DFT results

According to r²SCAN+rVV10 with HSE06 band edges, a vacancy on the Sc sublattice ($\mathrm{V_{Sc}}$) in ScInS$_3$ (Cmc2$_1$, #36) (remark: further charges may be stable) has a charge-state transition level (2-/3-) referenced to the VBM of 1.27 eV and a charge-state transition level (2-/3-) under the CBM of 1.40 eV.
At the r²SCAN with HSE06 band edges level, a vacancy on the vanadium sublattice ($\mathrm{v_{V}}$) in columbite-type ZnV$_2$O$_6$ shows a charge-state transition level (0/-) referenced to the VBM of 2.05 eV, a charge-state transition level (0/-) under the CBM of 1.46 eV, a charge-state transition level (-/2-) referenced to the VBM of 2.31 eV, a charge-state transition level (-/2-) under the CBM of 1.20 eV, a charge-state transition level (4-/5-) referenced to the VBM of 3.26 eV and a charge-state transition level (4-/5-) under the CBM of 0.24 eV.
According to r²SCAN+rVV10 with HSE06 band edges, Si on Ga's site in Cu3Ga3Te4Se2 (C2) (site 4c at 0.12 1.0 0.86) has a charge-state transition level (+/0) referenced to the VBM of 1.18 eV and a charge-state transition level (+/0) under the CBM of 0.13 eV.
At the HSE06 level, N on O's site in SrGeTeO6 (P312) shows a charge-state transition level (3+/2+) referenced to the VBM of 0.46 eV, a charge-state transition level (3+/2+) under the CBM of 4.67 eV, a charge-state transition level (0/-) referenced to the VBM of 3.10 eV and a charge-state transition level (0/-) under the CBM of 2.03 eV.
According to DD-RSH-CAM, Li replacing Zn ($\mathrm{Li_{Zn}}$) in defect chalcopyrite ZnGa$_2$Te$_4$ (I$\bar{4}$, #82) has a charge-state transition level (0/-) referenced to the VBM of 0.05 eV and a charge-state transition level (0/-) under the CBM of 1.92 eV.
At the DD-RSH-CAM level, a vacancy on the O sublattice ($\mathrm{V_{O}}$) in S$_2$I$_2$O$_{11}$ (P2$_1$/c, #14) (on the 4e position, fractional coordinates 0.08, 0.67, 0.68) (remark: further charges may be stable) shows a charge-state transition level (2+/0) referenced to the VBM of 2.46 eV and a charge-state transition level (2+/0) under the CBM of 3.64 eV.
At the HSE06 level, F replacing S ($\mathrm{F_{S}}$) in Ag$_2$Ga$_2$Se$_3$S (C2, #5) shows a charge-state transition level (+/-) referenced to the VBM of 1.41 eV and a charge-state transition level (+/-) under the CBM of 0.23 eV.
At the r²SCAN+rVV10 with HSE06 band edges level, Cd on the Te site ($\mathrm{Cd_{Te}}$) in CdTe (P6$_4$22, #181) (remark: further charges may be stable; From another starting structure this defect rearranged the whole cell, so a lower form exists, its energies are upper limits, and its levels may be wrong) shows a charge-state transition level (2+/0) referenced to the VBM of 0.67 eV and a charge-state transition level (2+/0) under the CBM of 0.25 eV.
At the r²SCAN with HSE06 band edges level, a vacancy on the Mg sublattice ($\mathrm{V_{Mg}}$) in inverse spinel MgGa$_2$O$_4$ (P4$_1$22, #91) shows a charge-state transition level (-/2-) referenced to the VBM of 2.33 eV and a charge-state transition level (-/2-) under the CBM of 2.42 eV.
At the HSE06 level, interstitial H ($\mathrm{H_{i}}$) in monoclinic double perovskite Sr$_2$InNbO$_6$ shows a charge-state transition level (+/-) referenced to the VBM of 4.27 eV and a charge-state transition level (+/-) under the CBM of 1.01 eV.
At the r²SCAN with HSE06 band edges level, Sc on Mg's site in antifluorite Mg2Sn (Fm-3m) shows a charge-state transition level (+/0) referenced to the VBM of 0.13 eV and a charge-state transition level (+/0) under the CBM of 0.06 eV.
At the r²SCAN+rVV10 with HSE06 band edges level, Eu on Bi's site in rhombohedral BiI3 (R-3) (remark: further charges may be stable) shows a charge-state transition level (0/-) referenced to the VBM of 1.27 eV and a charge-state transition level (0/-) under the CBM of 1.81 eV.
According to HSE06, Tl on Pb's site in Pb5O4(SO4) (P21/c) (site 4e at 0.38 0.06 0.62) has a charge-state transition level (+/-) referenced to the VBM of 0.88 eV and a charge-state transition level (+/-) under the CBM of 2.57 eV.
According to r²SCAN with HSE06 band edges, an O interstitial ($\mathrm{O_{i}}$) in M'-LuTaO$_4$ (P2/c, #13) has a charge-state transition level (2+/+) referenced to the VBM of 0.54 eV, a charge-state transition level (2+/+) under the CBM of 5.21 eV, a charge-state transition level (+/0) referenced to the VBM of 0.97 eV, a charge-state transition level (+/0) under the CBM of 4.78 eV, a charge-state transition level (0/2-) referenced to the VBM of 2.58 eV and a charge-state transition level (0/2-) under the CBM of 3.17 eV.
According to HSE06, C replacing Si ($\mathrm{C_{Si}}$) in α-quartz SiO$_2$ has a charge-state transition level (2+/+) referenced to the VBM of 0.52 eV, a charge-state transition level (2+/+) under the CBM of 7.29 eV, a charge-state transition level (+/0) referenced to the VBM of 0.77 eV, a charge-state transition level (+/0) under the CBM of 7.04 eV, a charge-state transition level (0/2-) referenced to the VBM of 7.35 eV and a charge-state transition level (0/2-) under the CBM of 0.46 eV.
At the HSE06 level, F replacing O ($\mathrm{F_{O}}$) in LiNbO3-type MgTiO$_3$ (remark: further charges may be stable) shows a charge-state transition level (+/0) referenced to the VBM of 4.14 eV and a charge-state transition level (+/0) under the CBM of 0.97 eV.
According to DD-RSH-CAM, a vacancy on the O sublattice ($\mathrm{V_{O}}$) in MgHgO$_2$ (R$\bar{3}$m, #166) (remark: further charges may be stable) has a charge-state transition level (2+/+) referenced to the VBM of 0.33 eV, a charge-state transition level (2+/+) under the CBM of 3.97 eV, a charge-state transition level (+/0) referenced to the VBM of 2.40 eV and a charge-state transition level (+/0) under the CBM of 1.90 eV.
At the HSE06 level, Si on Al's site next to a vacancy of Al in wurtzite AlN (P63mc) shows a charge-state transition level (2+/+) referenced to the VBM of 0.24 eV, a charge-state transition level (2+/+) under the CBM of 5.36 eV, a charge-state transition level (+/0) referenced to the VBM of 1.34 eV, a charge-state transition level (+/0) under the CBM of 4.26 eV, a charge-state transition level (0/-) referenced to the VBM of 2.04 eV and a charge-state transition level (0/-) under the CBM of 3.56 eV.
At the r²SCAN+rVV10 with HSE06 band edges level, La replacing Ca ($\mathrm{La_{Ca}}$) in C$_{12}$H$_{16}$CaK$_2$N$_{12}$O$_{16}$ (C2/m, #12) (remark: further charges may be stable) shows a charge-state transition level (+/0) referenced to the VBM of 4.62 eV and a charge-state transition level (+/0) under the CBM of 1.59 eV.
At the HSE06 level, In replacing Sn ($\mathrm{In_{Sn}}$) in Ba$_3$Sn$_2$ (P4$_3$2$_1$2, #96) shows a charge-state transition level (+/0) referenced to the VBM of 0.19 eV, a charge-state transition level (+/0) under the CBM of 0.57 eV, a charge-state transition level (0/-) referenced to the VBM of 0.35 eV and a charge-state transition level (0/-) under the CBM of 0.40 eV.
According to r²SCAN with HSE06 band edges, W vacancy in Ca2MgWO6 (P21/c) (remark: further charges may be stable) has a charge-state transition level (5-/6-) referenced to the VBM of 3.83 eV and a charge-state transition level (5-/6-) under the CBM of 1.02 eV.
At the r²SCAN+rVV10 with HSE06 band edges level, N replacing Te ($\mathrm{N_{Te}}$) in alpha-GaGeTe shows a charge-state transition level (0/-) referenced to the VBM of 0.03 eV and a charge-state transition level (0/-) under the CBM of 0.87 eV.
At the HSE06 level, Al replacing Mg ($\mathrm{Al_{Mg}}$) in Ba$_2$MgGa$_2$P$_4$ (C2/m, #12) shows a charge-state transition level (+/0) referenced to the VBM of 0.90 eV and a charge-state transition level (+/0) under the CBM of 0.01 eV.
According to r²SCAN with HSE06 band edges, Si replacing Ga ($\mathrm{Si_{Ga}}$) in GaVO$_4$ (C2/m, #12) (remark: further charges may be stable) has a charge-state transition level (+/0) referenced to the VBM of 2.98 eV and a charge-state transition level (+/0) under the CBM of 0.73 eV.